Relaxed structures from a DFT study of Mn on Ga's site at the Ga core of the Frank partial of vacancy type in GaAs (F-43m)

They can include metastable forms and reference structures, such as a clean host or a free molecule. Learned potentials proposed many of the starting structures, and made any amorphous part.

The defect in the dipole's cell (As308Ga307Mn, net moment 4 μB), relaxed in r2SCAN:
616
Lattice="21.3215 -21.2769 -1.8854 20.0624 21.2769 1.9412 0 0 16.0337" pbc="T T T"
As 23.969 -11.875 0.049
Ga 26.288 -11.041 0.027
As 26.29 -8.584 0.031
Ga 28.538 -7.615 0.001
As 33.059 -7.425 0.045
Ga 7.865 -6.643 0.044
As 21.698 -5.312 0.049
As 28.518 -5.209 0.017
Ga 23.996 -4.546 0.032
As 7.914 -4.173 0.032
Ga 30.558 -3.868 0.034
Ga 10.277 -3.618 -0.031
Ga 3.355 -2.958 0.031
As 24.071 -2.113 0.024
Ga 26.323 -1.225 -0.017
As 3.501 -0.472 0.043
As 37.724 -0.354 0.048
As 19.111 -18.341 0.092
Ga 21.496 -17.579 0.094
As 21.585 -15.116 0.072
Ga 23.941 -14.337 0.059
Ga 16.947 -14.102 0.077
As 16.999 -11.637 0.07
Ga 19.344 -10.95 0.065
Ga 12.428 -10.407 0.078
As 19.374 -8.5 0.061
As 12.443 -7.951 0.089
Ga 21.695 -7.757 0.051
Ga 14.81 -7.391 0.059
Ga 35.273 -6.251 0.054
As 14.842 -4.959 0.061
Ga 17.187 -4.327 0.065
As 35.285 -3.727 0.052
Ga 37.644 -2.849 0.055
As 17.238 -1.908 0.088
Ga 29.528 -1.694 0.066
Ga 19.551 -1.171 0.066
Ga 12.699 -0.593 0.095
Ga 14.954 2.124 0.215
As 12.6 1.74 0.869
Ga 9.471 7.58 1.788
As 7.361 6.188 1.939
As 14.091 7.665 1.924
As 9.531 10.041 1.88
Ga 11.679 11.357 1.918
Ga 27.461 -14.285 2.035
As 27.474 -11.781 2.04
Ga 29.683 -10.608 2.019
As 29.754 -8.139 2.035
Ga 25.141 -7.782 2.038
As 25.125 -5.336 2.035
Ga 27.378 -4.421 2.009
As 4.506 -3.838 2.033
Ga 6.895 -3.168 2.034
Ga 34.063 -2.91 2.045
As 27.64 -1.997 1.96
Ga 22.979 -1.251 2.039
As 7.175 -0.653 2.023
As 34.091 -0.295 2.037
Ga 4.816 0.318 2.021
As 22.995 1.175 2.046
Ga 25.309 1.939 2.035
As 4.971 2.82 2.011
As 32.165 3.475 2.02
Ga 7.377 3.61 2.018
Ga 34.547 4.03 2.023
As 25.31 4.348 2.024
As 18.537 4.525 2.042
Ga 27.661 4.9 2.025
Ga 20.827 5.302 2.025
As 34.654 6.517 2.013
As 27.73 7.339 2.009
As 20.846 7.741 1.992
Ga 30.105 7.857 2.009
Ga 23.162 8.476 1.996
Ga 16.338 8.589 1.962
As 30.123 10.315 1.999
As 23.189 10.92 1.982
As 16.307 11.031 1.95
Ga 25.529 11.597 1.989
Ga 18.614 11.867 1.964
As 25.563 14.046 1.978
As 18.638 14.323 1.955
Ga 20.979 15.103 1.966
As 21.047 17.563 1.959
As 22.684 -18.406 2.103
Ga 17.942 -17.49 2.095
As 25.12 -15.145 2.067
As 18.064 -15.012 2.081
Ga 20.424 -14.279 2.078
As 20.476 -11.816 2.068
As 13.544 -11.341 2.071
Ga 22.811 -11.05 2.056
Ga 15.895 -10.719 2.074
As 22.832 -8.594 2.052
As 15.917 -8.268 2.074
As 8.958 -7.571 2.055
Ga 18.264 -7.624 2.067
Ga 11.306 -6.966 2.064
Ga 31.873 -6.744 2.054
As 18.287 -5.187 2.07
As 11.322 -4.482 2.07
Ga 20.6 -4.456 2.057
As 31.875 -4.211 2.057
Ga 13.729 -4.114 2.067
As 20.676 -2.019 2.059
As 13.702 -1.718 2.075
Ga 16.078 -1.072 2.08
Ga 38.961 0.456 2.052
Ga 31.893 0.993 2.056
As 16.255 1.32 2.091
Ga 18.523 2.095 2.061
Ga 13.993 5.27 2.127
As 11.569 4.753 2.538
As 12.744 1.502 3.385
As 10.849 6.892 3.663
Ga 12.895 8.292 3.906
As 12.889 10.726 3.924
As 15.148 14.257 3.945
As 17.506 17.6 3.949
As 19.977 20.877 3.949
Ga 26.28 -11.027 4.045
As 26.291 -8.562 4.046
As 12.445 -7.941 4.045
Ga 28.518 -7.526 4.027
As 33.07 -7.443 4.041
As 28.517 -5.104 4.036
Ga 24.002 -4.563 4.048
Ga 30.549 -3.669 4.041
Ga 3.356 -2.961 4.029
Mn 29.112 -1.542 4.023
Ga 26.31 -1.244 4.046
As 3.506 -0.476 4.001
Ga 1.169 0.397 3.997
Ga 35.377 0.519 4.038
As 26.429 1.133 4.047
Ga 21.863 2.015 4.049
Ga 15.04 2.117 4.027
As 8.555 2.615 4.046
As 35.624 3.05 4.034
Ga 3.752 3.653 3.997
As 28.757 4.039 4.033
As 21.917 4.449 4.035
Ga 31.133 4.466 4.038
Ga 24.225 5.184 4.039
Ga 17.432 5.35 4.045
As 31.21 6.926 4.018
Ga 33.573 7.474 4.02
As 24.275 7.615 4
As 17.439 7.783 3.986
Ga 26.617 8.263 3.987
Ga 19.736 8.586 3.997
As 26.644 10.699 3.986
As 19.75 11.034 3.975
Ga 29.016 11.245 4
Ga 15.131 11.78 3.953
Ga 22.077 11.794 3.983
As 22.121 14.251 3.973
Ga 24.475 14.965 3.983
Ga 17.468 15.132 3.957
Ga 19.875 18.4 3.958
As 19.113 -18.341 4.104
Ga 21.499 -17.582 4.108
As 21.584 -15.117 4.085
Ga 23.94 -14.338 4.075
Ga 16.946 -14.107 4.083
As 23.965 -11.871 4.063
As 16.999 -11.642 4.075
Ga 19.344 -10.952 4.072
Ga 12.434 -10.396 4.06
As 19.374 -8.503 4.069
Ga 21.696 -7.761 4.059
Ga 14.809 -7.372 4.084
Ga 7.858 -6.64 4.059
Ga 35.276 -6.248 4.058
As 21.699 -5.316 4.06
As 14.834 -4.934 4.094
Ga 17.183 -4.324 4.076
As 7.9 -4.166 4.063
As 35.281 -3.722 4.05
Ga 37.641 -2.847 4.064
As 24.069 -2.129 4.052
As 17.239 -1.904 4.066
Ga 19.551 -1.166 4.055
Ga 12.705 -0.784 4.134
As 37.723 -0.351 4.055
Ga 8.248 0.112 4.148
As 30.668 0.333 4.061
As 19.562 1.264 4.091
As 15.169 4.511 4.086
Ga 10.267 -3.643 4.176
Ga 11.027 3.096 4.25
As 10.351 -1.223 4.815
Ga 28.712 1.718 4.782
Ga 9.558 7.336 5.787
As 9.598 9.889 5.832
As 7.35 6.151 5.901
As 13.993 7.534 5.938
Ga 11.682 11.33 5.925
Ga 27.495 -14.306 6.047
As 27.489 -11.798 6.035
Ga 29.713 -10.652 5.952
As 29.767 -8.168 6
Ga 31.872 -6.743 6.024
As 31.876 -4.209 6.028
As 4.47 -3.853 6.042
Ga 4.668 0.339 6.031
As 22.955 1.165 6.046
Ga 25.241 1.904 6.036
As 4.954 2.822 6
As 32.166 3.413 6.037
Ga 7.377 3.602 6.018
Ga 34.536 4.023 6.039
As 25.348 4.332 6.024
Ga 27.688 5.018 6.005
Ga 20.81 5.291 6.04
As 34.652 6.51 6.027
As 27.718 7.423 6.002
As 20.859 7.733 5.997
Ga 30.108 7.874 6.015
Ga 16.25 8.521 5.98
Ga 23.171 8.476 6.001
As 30.13 10.329 6.007
As 23.19 10.918 5.988
As 16.283 10.984 5.962
Ga 25.535 11.578 5.995
Ga 18.593 11.845 5.974
As 25.563 14.032 5.99
As 18.628 14.307 5.964
Ga 20.971 15.095 5.972
As 21.045 17.558 5.963
As 22.695 -18.405 6.116
Ga 17.941 -17.489 6.105
As 25.139 -15.146 6.075
As 18.061 -15.01 6.091
Ga 20.42 -14.278 6.087
As 20.474 -11.815 6.078
As 13.535 -11.318 6.078
Ga 22.808 -11.048 6.067
Ga 15.895 -10.731 6.08
As 22.83 -8.592 6.065
As 15.92 -8.286 6.077
Ga 25.138 -7.777 6.053
As 8.971 -7.578 6.061
Ga 18.263 -7.628 6.075
Ga 11.356 -7.094 6.077
As 25.126 -5.331 6.059
As 18.284 -5.193 6.077
As 11.408 -4.665 6.083
Ga 20.596 -4.462 6.066
Ga 27.377 -4.414 6.06
Ga 13.742 -4.01 6.1
Ga 6.836 -3.168 6.064
Ga 34.079 -2.929 6.06
As 20.648 -2.027 6.068
As 27.665 -1.993 6.113
As 13.852 -1.565 6.142
Ga 22.956 -1.261 6.061
Ga 16.2 -1.03 6.087
As 6.925 -0.637 6.084
As 34.162 -0.327 6.061
Ga 38.97 0.454 6.061
Ga 31.974 0.876 6.053
As 16.055 1.373 6.133
Ga 18.388 2.111 6.079
As 18.508 4.537 6.069
Ga 13.897 5.085 6.072
As 12.108 3.44 6.383
As 10.381 -1.188 7.341
Ga 28.64 1.8 7.262
As 10.706 6.87 7.842
Ga 12.829 8.214 7.934
As 12.872 10.678 7.933
Ga 26.288 -11.041 8.046
Ga 28.537 -7.617 8.029
As 33.059 -7.426 8.036
As 28.518 -5.211 8.042
As 7.914 -4.173 8.048
Ga 10.277 -3.618 7.985
Ga 3.356 -2.958 8.047
Ga 29.533 -1.702 8.039
Ga 8.334 0.208 7.963
Ga 1.167 0.398 8.037
As 30.559 0.482 8.042
As 26.413 1.151 8.033
As 8.588 2.824 8.045
As 35.626 3.046 8.044
Ga 3.772 3.654 8.005
As 28.744 4.099 8.005
As 21.925 4.447 8.037
Ga 31.13 4.475 8.02
Ga 24.231 5.185 8.011
As 31.211 6.934 8.02
Ga 33.571 7.492 8.025
As 24.273 7.615 8.01
As 17.447 7.783 7.98
Ga 26.617 8.253 8.023
Ga 19.743 8.583 7.99
As 26.642 10.69 8.007
As 19.75 11.031 7.98
Ga 29.011 11.242 8.01
Ga 15.111 11.765 7.956
Ga 22.075 11.79 7.989
As 22.112 14.245 7.98
As 15.142 14.251 7.951
Ga 24.462 14.954 7.987
Ga 17.465 15.13 7.964
As 17.508 17.601 7.956
Ga 19.882 18.402 7.966
As 20.002 20.88 7.958
As 19.112 -18.342 8.11
Ga 21.497 -17.579 8.112
As 21.585 -15.117 8.09
Ga 23.941 -14.338 8.077
Ga 16.946 -14.103 8.095
As 23.969 -11.875 8.067
As 16.999 -11.637 8.088
Ga 19.344 -10.95 8.082
Ga 12.428 -10.406 8.095
As 26.29 -8.585 8.05
As 19.374 -8.5 8.08
As 12.443 -7.95 8.106
Ga 21.695 -7.757 8.071
Ga 14.81 -7.39 8.076
Ga 7.865 -6.643 8.06
Ga 35.274 -6.251 8.066
As 21.698 -5.312 8.072
As 14.843 -4.958 8.078
Ga 23.996 -4.547 8.065
Ga 17.187 -4.326 8.084
Ga 30.56 -3.876 8.051
As 35.286 -3.728 8.068
Ga 37.645 -2.849 8.074
As 24.072 -2.113 8.067
As 17.238 -1.907 8.106
Ga 19.551 -1.171 8.086
Ga 26.325 -1.228 8.071
Ga 12.699 -0.592 8.111
As 3.501 -0.472 8.06
As 37.728 -0.354 8.071
Ga 35.383 0.517 8.071
As 19.57 1.259 8.051
Ga 21.87 2.013 8.052
As 15.11 4.527 8.116
Ga 17.387 5.352 8.078
Ga 14.953 2.123 8.232
Ga 10.731 4.361 8.16
As 12.599 1.741 8.886
Ga 9.472 7.579 9.799
As 14.091 7.665 9.939
As 9.531 10.041 9.887
Ga 11.679 11.356 9.921
Ga 29.688 -10.621 10.032
As 29.764 -8.159 10.05
Ga 27.409 -4.385 10.042
As 4.507 -3.839 10.049
As 27.722 -1.955 10.049
As 7.175 -0.653 10.04
Ga 4.817 0.318 10.038
Ga 25.303 1.953 10.044
As 4.972 2.82 10.027
As 32.161 3.47 10.041
Ga 7.378 3.61 10.034
Ga 34.544 4.029 10.043
As 25.303 4.358 10.038
Ga 27.652 4.913 10.028
Ga 20.827 5.303 10.039
As 7.362 6.188 9.954
As 34.652 6.516 10.031
As 27.728 7.348 10.017
As 20.847 7.742 10.007
Ga 30.105 7.859 10.025
Ga 23.162 8.476 10.01
Ga 16.338 8.589 9.978
As 30.124 10.317 10.016
As 23.189 10.92 9.997
As 16.307 11.031 9.966
Ga 25.53 11.595 10.001
Ga 18.614 11.867 9.98
As 25.564 14.045 9.993
As 18.638 14.323 9.972
Ga 20.979 15.103 9.983
As 21.047 17.563 9.976
As 22.685 -18.407 10.12
Ga 17.941 -17.49 10.113
As 25.121 -15.147 10.084
As 18.064 -15.012 10.098
Ga 20.424 -14.278 10.095
Ga 27.461 -14.289 10.051
As 20.478 -11.814 10.085
As 27.475 -11.787 10.057
As 13.545 -11.338 10.088
Ga 22.814 -11.046 10.073
Ga 15.897 -10.717 10.091
As 22.839 -8.587 10.071
As 15.918 -8.267 10.091
Ga 25.148 -7.768 10.057
As 8.958 -7.57 10.072
Ga 18.265 -7.623 10.085
Ga 11.306 -6.965 10.081
Ga 31.893 -6.773 10.057
As 25.15 -5.317 10.059
As 18.287 -5.186 10.089
As 11.321 -4.481 10.086
Ga 20.6 -4.454 10.079
As 31.89 -4.263 10.058
Ga 13.729 -4.112 10.083
Ga 6.895 -3.168 10.051
Ga 34.062 -2.927 10.065
As 20.672 -2.017 10.082
As 13.7 -1.717 10.091
Ga 22.974 -1.248 10.072
Ga 16.075 -1.071 10.096
As 34.078 -0.303 10.061
Ga 38.962 0.455 10.073
Ga 31.882 0.986 10.055
As 22.992 1.179 10.06
As 16.255 1.321 10.107
Ga 18.523 2.097 10.076
As 18.537 4.526 10.058
Ga 13.993 5.271 10.142
As 11.569 4.754 10.553
As 12.744 1.503 11.403
As 10.848 6.894 11.677
Ga 12.894 8.294 11.919
As 12.886 10.729 11.934
Ga 28.514 -7.582 12.044
Ga 3.357 -2.962 12.045
Ga 29.533 -1.694 12.039
As 3.508 -0.477 12.017
Ga 1.171 0.396 12.014
Ga 15.041 2.119 12.044
Ga 3.752 3.652 12.013
As 31.212 6.932 12.035
Ga 33.575 7.478 12.038
As 24.273 7.62 12.016
As 17.439 7.783 12.003
Ga 26.615 8.268 12.001
Ga 19.737 8.585 12.014
As 26.643 10.703 12.002
As 19.749 11.034 11.992
Ga 29.016 11.247 12.017
Ga 15.13 11.778 11.968
Ga 22.077 11.793 12
As 15.147 14.255 11.959
As 22.121 14.25 11.989
Ga 24.475 14.963 11.999
Ga 17.467 15.13 11.973
As 17.507 17.599 11.967
Ga 19.876 18.399 11.976
As 19.978 20.876 11.968
As 19.113 -18.343 12.119
Ga 21.498 -17.583 12.124
As 21.583 -15.119 12.102
Ga 23.938 -14.342 12.091
Ga 16.944 -14.108 12.1
As 23.962 -11.877 12.08
As 17 -11.642 12.092
Ga 19.345 -10.951 12.089
Ga 26.276 -11.04 12.061
Ga 12.435 -10.394 12.077
As 26.282 -8.58 12.063
As 19.377 -8.501 12.086
As 12.445 -7.939 12.062
Ga 21.699 -7.756 12.076
As 33.075 -7.457 12.06
Ga 14.809 -7.37 12.101
Ga 7.858 -6.639 12.076
Ga 35.278 -6.257 12.075
As 21.708 -5.311 12.077
As 28.498 -5.185 12.054
As 14.832 -4.933 12.11
Ga 24.009 -4.545 12.065
Ga 17.181 -4.323 12.093
As 7.899 -4.165 12.08
Ga 30.549 -3.872 12.057
As 35.283 -3.732 12.068
Ga 37.642 -2.848 12.081
As 24.095 -2.112 12.068
As 17.233 -1.903 12.082
Ga 19.542 -1.163 12.071
Ga 26.361 -1.234 12.062
As 37.717 -0.352 12.073
As 30.542 0.494 12.064
Ga 35.366 0.516 12.058
As 26.4 1.147 12.06
As 19.56 1.267 12.106
Ga 21.861 2.02 12.063
As 8.555 2.615 12.062
As 35.622 3.047 12.051
As 28.739 4.109 12.056
As 15.169 4.513 12.104
As 21.915 4.453 12.052
Ga 31.127 4.473 12.057
Ga 24.222 5.192 12.057
Ga 17.432 5.35 12.062
Ga 10.267 -3.643 12.193
Ga 12.704 -0.783 12.151
Ga 8.248 0.112 12.165
Ga 11.028 3.098 12.268
As 10.351 -1.223 12.833
Ga 28.617 1.82 12.817
Ga 9.559 7.331 13.803
As 9.6 9.88 13.848
As 7.35 6.148 13.918
Ga 11.684 11.321 13.942
Ga 29.718 -10.664 13.973
As 29.777 -8.187 14.018
Ga 4.669 0.338 14.048
As 4.955 2.821 14.017
As 32.157 3.407 14.05
Ga 7.378 3.6 14.035
As 25.343 4.341 14.042
Ga 27.674 5.055 14.037
As 34.65 6.508 14.044
As 13.989 7.539 13.955
As 27.713 7.452 14.027
As 20.859 7.734 14.015
Ga 30.108 7.879 14.032
Ga 16.249 8.521 13.997
Ga 23.172 8.477 14.021
As 30.132 10.333 14.024
As 23.19 10.919 14.007
As 16.281 10.984 13.979
Ga 25.535 11.577 14.014
Ga 18.592 11.844 13.991
As 25.563 14.032 14.007
As 18.627 14.306 13.981
Ga 20.971 15.094 13.989
As 21.046 17.557 13.98
As 22.695 -18.406 14.132
Ga 17.94 -17.488 14.119
As 25.139 -15.148 14.092
As 18.062 -15.009 14.107
Ga 20.421 -14.276 14.103
Ga 27.495 -14.31 14.064
As 20.476 -11.813 14.094
As 27.49 -11.803 14.052
As 13.535 -11.318 14.095
Ga 22.811 -11.043 14.084
Ga 15.895 -10.731 14.096
As 22.838 -8.585 14.08
As 15.92 -8.286 14.093
Ga 25.146 -7.763 14.067
As 8.971 -7.578 14.078
Ga 18.263 -7.628 14.091
Ga 11.355 -7.094 14.094
Ga 31.89 -6.769 14.056
As 25.15 -5.313 14.069
As 18.283 -5.193 14.092
As 11.407 -4.665 14.101
Ga 20.595 -4.46 14.079
Ga 27.407 -4.377 14.062
As 31.888 -4.256 14.061
Ga 13.741 -4.01 14.117
As 4.471 -3.853 14.059
Ga 6.836 -3.168 14.081
Ga 34.076 -2.942 14.073
As 20.643 -2.026 14.079
As 27.74 -1.95 14.058
Ga 22.95 -1.259 14.061
Ga 16.198 -1.029 14.104
As 6.926 -0.637 14.101
As 34.134 -0.333 14.071
Ga 38.97 0.453 14.076
Ga 31.934 0.865 14.072
As 22.943 1.168 14.064
Ga 25.223 1.914 14.052
Ga 18.389 2.112 14.096
Ga 34.529 4.019 14.053
As 18.508 4.538 14.087
Ga 13.895 5.089 14.089
Ga 20.81 5.292 14.059
As 13.85 -1.565 14.159
As 16.055 1.374 14.15
As 12.108 3.443 14.401
Ga 28.622 1.817 15.291
As 10.38 -1.188 15.36
As 10.705 6.873 15.862
Ga 8.334 0.208 15.981
As 26.4 1.152 16.044
Ga 3.772 3.653 16.022
As 28.739 4.115 16.023
Ga 31.128 4.476 16.037
Ga 24.232 5.184 16.035
As 31.211 6.934 16.035
Ga 33.571 7.492 16.041
As 24.272 7.615 16.031
As 17.446 7.783 15.998
Ga 12.827 8.216 15.955
Ga 19.742 8.583 16.008
As 12.869 10.68 15.957
As 26.64 10.695 16.031
As 19.749 11.031 15.997
Ga 29.01 11.243 16.028
Ga 15.11 11.764 15.975
Ga 22.075 11.79 16.007
As 15.141 14.249 15.971
As 22.112 14.244 15.997
Ga 24.461 14.954 16.004
Ga 17.464 15.129 15.981
As 17.508 17.6 15.973
Ga 19.882 18.402 15.982
As 20.002 20.879 15.973
Ga 1.167 0.398 16.052
As 30.54 0.497 16.077
Ga 35.377 0.516 16.078
As 19.569 1.259 16.07
Ga 21.868 2.014 16.073
As 8.588 2.824 16.063
As 35.625 3.046 16.055
As 21.925 4.448 16.057
As 15.109 4.529 16.133
Ga 17.387 5.353 16.096
Ga 26.614 8.259 16.053
Ga 10.73 4.364 16.179
